Calculated properties

the RPA on formation and cohesion (on PBEsol's orbitals) gives Li5Sn2 [No. 166] a cohesive energy E_coh from ACFDT-RPA of 2.37 eV per atom.